transition-state theory on r2SCAN+rVV10 predicts that the reaction O-SiMe2(NMe2)* + N2O → O-SiMe(NMe2)(OMe)* + N2 (oxidant's insertion; following O-H* + SiMe2(NMe2)2 → O-SiMe2(NMe2)* + HNMe2; the grafted Si is bonded to one O of the surface) on α-cristobalite SiO2(101) terminated by 4.9 non-geminal single silanol groups per nm² (A = 1.63 nm² per surface cell) (remark: not checked against measurements) has a base-10 logarithm of the per-site rate (s⁻¹, per free site) of barrier crossing from the gas at 1 Torr and 100 °C of -29.2, a base-10 logarithm of the per-site rate (s⁻¹, per free site) of barrier crossing from the gas at 1 Torr and 200 °C of -22.4, a base-10 logarithm of the per-site rate (s⁻¹, per free site) of barrier crossing from the gas at 1 Torr and 300 °C of -18.0, a base-10 logarithm of the per-site rate (s⁻¹, per free site) of barrier crossing from the gas at 1 Torr and 400 °C of -14.9, a log10 of the surface reaction rate constant in s⁻¹, starting from the adsorbed state, at 100 °C of -23.0 and a log10 of the surface reaction rate constant in s⁻¹, starting from the adsorbed state, at 200 °C of -15.6.
transition-state theory on HSE06-D3(BJ)//r2SCAN+rVV10 with a ωB97M-V cluster correction predicts that the reaction SiH3CH3(g) → SiH2CH3* + H* (dissociative adsorption; SiH2CH3 goes to the Ge atom and H to the Si atom) at two bonded surface atoms (bare Si and bare Ge) on otherwise H-covered Si(110) (1.25 nm² cell) (remark: r2SCAN+rVV10 missed its lab check on barriers) has a base-10 logarithm of the per-site rate (s⁻¹, per free site) of barrier crossing from the gas at 1 Torr and 400 °C of 0.8, a base-10 logarithm of the per-site rate (s⁻¹, per free site) of barrier crossing from the gas at 1 Torr and 600 °C of 1.0, a base-10 logarithm of the per-site rate (s⁻¹, per free site) of barrier crossing from the gas at 1 Torr and 800 °C of 1.2, a base-10 logarithm of the per-site rate (s⁻¹, per free site) of barrier crossing from the gas at 1 Torr and 1000 °C of 1.3, a log10 of the surface reaction rate constant in s⁻¹, starting from the adsorbed state, at 400 °C of 8.0 and a log10 of the surface reaction rate constant in s⁻¹, starting from the adsorbed state, at 600 °C of 9.0.
transition-state theory on HSE06-D3(BJ)//r2SCAN+rVV10 gives the reaction GeH4(g) + Cl* → H* + GeH3Cl(g) (exchange with a surface group; the two bonds swap partners) at a surface Si atom on Cl-covered Si(001)-2×1, strained by +1.5% in its plane (2.44 nm² cell) (remark: not checked against measurements) a base-10 logarithm of the per-site rate (s⁻¹, per free site) of barrier crossing from the gas at 1 Torr and 400 °C of -7.6, a base-10 logarithm of the per-site rate (s⁻¹, per free site) of barrier crossing from the gas at 1 Torr and 600 °C of -5.1, a base-10 logarithm of the per-site rate (s⁻¹, per free site) of barrier crossing from the gas at 1 Torr and 800 °C of -3.5 and a base-10 logarithm of the per-site rate (s⁻¹, per free site) of barrier crossing from the gas at 1 Torr and 1000 °C of -2.3.